First-principles data

## Ti2Co3Al3 (P4mm)
MACE-MPA-0 (machine-learned potential) results
bulk modulus K: 139 GPa

## HfFeRhIn (F-43m)
r2SCAN-L results
N(E) within ~0.2 eV of EF: 0.243 states/eV per atom
mean carrier speed at the Fermi energy: 2.437 10⁵ m/s